SevenNet-l3i5 (machine-learned potential) run on BaHBrCl (space group Pm), at 2 GPa (remark: without LO-TO splitting) finished: highest zone-center phonon = 4270 cm-1
HSE06 run on orthorhombic WPt (space group Amm2, #38) (remark: without LO-TO splitting) finished: highest zone-center phonon = 197 cm-1
r2SCAN run on orthorhombic BaAlGaSe4 (space group Ama2, #40), -3% uniaxial strain along [001] (remark: without LO-TO splitting) finished: highest zone-center phonon = 402 cm-1
r2SCAN run on cubic CuSnBi (space group F-43m, #216), at 1.5 GPa (remark: without LO-TO splitting) finished: highest zone-center phonon = 112 cm-1
MACE-MPA-0 (machine-learned potential) run on tetragonal Y6Pd2LiAg3 (space group I4mm, #107) (remark: without LO-TO splitting) finished: highest zone-center phonon = 280 cm-1
r2SCAN run on tetragonal MgC2 (space group P4_2/mnm, #136), +1.6% biaxial strain in the (110) plane (remark: without LO-TO splitting) finished: highest zone-center phonon = 1983 cm-1
MACE-MPA-0 (machine-learned potential) run on Mg2Si2PSb3 (space group C2) (remark: without LO-TO splitting) finished: highest zone-center phonon = 396 cm-1
HSE06 run on orthorhombic ordered FrMnBr0.5Cl2.5 (space group Amm2, #38), +2.4% uniaxial strain along [100], other dimensions held (remark: not the ground state; without LO-TO splitting) finished: highest zone-center phonon = 259 cm-1
MACE-MPA-0 (machine-learned potential) run on Ba2Au2Sn (space group Immm), +3% biaxial strain in the (100) plane, other dimensions held (remark: without LO-TO splitting) finished: highest zone-center phonon = 73 cm-1
r2SCAN run on rhombohedral Ba2CoSn (space group R3m, #160) (remark: without LO-TO splitting) finished: highest zone-center phonon = 155 cm-1
r2SCAN run on AlB2-type YB2 (remark: without LO-TO splitting) finished: highest zone-center phonon = 610 cm-1
PBEsol run on MgAg2GeS4 (space group P-42m) (remark: without LO-TO splitting) finished: highest zone-center phonon = 351 cm-1
LDA run on rhombohedral ZrTe2 (space group R-3m, #166), +0.5% biaxial strain in the (0001) plane (remark: without LO-TO splitting) finished: highest zone-center phonon = 216 cm-1
r2SCAN run on tetragonal Ba2BeN2 (space group I4/mmm, #139), -1.5% uniaxial strain along [100] (remark: without LO-TO splitting) finished: highest zone-center phonon = 1197 cm-1
HSE06 run on VRh (space group Cmmm), -0.8% uniaxial strain along [001] (remark: without LO-TO splitting) finished: highest zone-center phonon = 367 cm-1
PET-OMAD-S (machine-learned potential) run on tetragonal LaMg2Ag4 (space group I4/mmm, #139) (remark: without LO-TO splitting) finished: highest zone-center phonon = 347 cm-1
HSE06 run on rhombohedral BaCu2Sn (space group R-3m, #166) (remark: without LO-TO splitting) finished: highest zone-center phonon = 182 cm-1
HSE06 run on tetragonal Cs2SrF4 (space group I4/mmm, #139), +1% biaxial strain in the (001) plane, other dimensions held (remark: without LO-TO splitting) finished: highest zone-center phonon = 323 cm-1
PET-OMat-S (machine-learned potential) run on Al2BN2P (space group Imm2) (remark: without LO-TO splitting) finished: highest zone-center phonon = 766 cm-1
PET-OMat-S (machine-learned potential) run on Mo3Ag (space group P2/m) (remark: without LO-TO splitting) finished: highest zone-center phonon = 229 cm-1
PBEsol run on Zr3In (space group P63/mmc) (remark: without LO-TO splitting) finished: highest zone-center phonon = 202 cm-1
PBEsol run on FeB-type TiSi (remark: without LO-TO splitting) finished: highest zone-center phonon = 465 cm-1
SevenNet-0 (machine-learned potential) run on tetragonal ordered Mg0.2Cd0.8Se0.4Te0.6 (space group I-4m2, #119) (remark: without LO-TO splitting) finished: highest zone-center phonon = 243 cm-1
LDA run on rhombohedral CrF6 (space group R-3, #148) (remark: without LO-TO splitting) finished: highest zone-center phonon = 713 cm-1
PBEsol run on orthorhombic GaAl2N3 (space group Imm2, #44), at 9 GPa (remark: without LO-TO splitting) finished: highest zone-center phonon = 759 cm-1
PET-OMat-S (machine-learned potential) run on SrMgIn4Pd2 (space group Immm) (remark: without LO-TO splitting) finished: highest zone-center phonon = 313 cm-1
r2SCAN run on tetragonal La2PdZnAs2O2 (space group P-4m2, #115), +1.6% biaxial strain in the (110) plane (remark: without LO-TO splitting) finished: highest zone-center phonon = 433 cm-1
SevenNet-0 (machine-learned potential) run on orthorhombic Cu3Co (space group Pmmm, #47) (remark: without LO-TO splitting) finished: highest zone-center phonon = 234 cm-1
PBEsol run on tetragonal HfZrMoRh (space group P4mm, #99) (remark: without LO-TO splitting) finished: highest zone-center phonon = 216 cm-1
PBEsol run on KBiO2 (space group C2/c) (remark: without LO-TO splitting) finished: highest zone-center phonon = 513 cm-1
PET-OMat-S (machine-learned potential) run on Ti2IrSi3 (space group P4/mmm) (remark: without LO-TO splitting) finished: highest zone-center phonon = 404 cm-1
HSE06 run on orthorhombic Y3SbTe2 (space group Immm, #71) (remark: without LO-TO splitting) finished: highest zone-center phonon = 187 cm-1